First-principles data

NaMgAs (space group #129), (001) slab, d$_{slab}$ = 21.6 Å; PBE; surface energy per unit area 0.3 J m-2
Nb$_3$CN$_2$ (space group #71), (010) slab, d$_{slab}$ = 8.8 Å; optB88-vdW (remark: doubtful: it includes the strain energy of another functional's geometry); surface energy per unit area 1.6 J m-2
LiAg$_2$Cd (space group #225), (110) slab, d$_{slab}$ = 7.0 Å; PBE; surface energy per unit area 0.7 J m-2
InAlO$_3$ (space group #161), (11$\bar{2}$0) slab, d$_{slab}$ = 10.2 Å; revPBE+D3(BJ) (remark: doubtful: it includes the strain energy of another functional's geometry); surface energy per unit area 1.8 J m-2
hcp iridium (space group #194), (0001) slab, d$_{slab}$ = 6.7 Å; vdW-DF-C09 (remark: doubtful: it includes the strain energy of another functional's geometry); surface energy per unit area 3.2 J m-2
CoNbO4 (space group C2/m), (100) surface, 17.3 Å film; PBEsol (remark: doubtful: the cells may differ in a second way, such as a distortion that only some of them made, so their differences needn't come from the stated change); surface energy per unit area 1.4 J m-2
RuCuAl$_2$ (space group #123), (110) slab, d$_{slab}$ = 4.3 Å; PBE (remark: doubtful: it includes the strain energy of another functional's geometry); surface energy per unit area 1.6 J m-2
B2 CoFe (space group Pm-3m), (110) surface, 8.0 Å film; r2SCAN; surface energy per unit area 2.7 J m-2
IrInBi (space group #216), (110) slab, d$_{slab}$ = 6.8 Å; PW91 (remark: doubtful: it includes the strain energy of another functional's geometry); surface energy per unit area 0.7 J m-2
MoFe (space group #67), (010) slab, d$_{slab}$ = 4.2 Å; PBEsol; surface energy per unit area 2.8 J m-2
Al$_2$Cu (space group #164), (10$\bar{1}$0) slab, d$_{slab}$ = 7.4 Å; PBEsol; surface energy per unit area 1.2 J m-2
TiTaW$_2$ (space group #35), (010) slab, d$_{slab}$ = 6.9 Å; PET-OMAD-S (machine-learned potential); surface energy per unit area 2.8 J m-2
Pt2Sn3 (space group P63/mmc), (0001) surface, 19.5 Å film; PW91 (remark: doubtful: it includes the strain energy of another functional's geometry); surface energy per unit area 0.6 J m-2
PdAuSn$_8$ (space group #21), (010) slab, d$_{slab}$ = 11.6 Å; PBE (remark: doubtful: it includes the strain energy of another functional's geometry); surface energy per unit area 0.4 J m-2
Sb$_2$SeTe$_2$ (space group #6), (010) slab, d$_{slab}$ = 10.5 Å; PBE; surface energy per unit area 0.3 J m-2
PbHgS$_2$ (space group #160), (11$\bar{2}$0) slab, d$_{slab}$ = 8.2 Å; PBEsol; surface energy per unit area 0.2 J m-2